intermetallic HfTiCoIn (P4mm), (110) surface, 8.4 Å thick; r²SCAN (remark: doubtful); E_vac − E_F: 4.23 eV
Zn2SeTe (P3m1), Sb substituting for Te (site 3 of 4), 1 in 12; BEEF-vdW (remark: doubtful: it includes the strain energy of another functional's geometry); energy of substitution: 1.38 eV
HfW₂C₂ (hafnium tungsten carbide) (R3̄m), P replacing C (PC), 1 of 14 replaced; MACE-MPA-0 (machine-learned potential); energy of substitution: 0.88 eV
Mn2Fe2Ni3 (Imm2); PBEsol (remark: doubtful); mass per unit volume: 9.128 g cm⁻³; average nearest-neighbor distance: 2.396 Å; a: 2.432 Å; lattice parameter b: 3.485 Å; c-axis length: 17.07 Å; avg. distance from Ni to its 11 NNs: 2.454 Å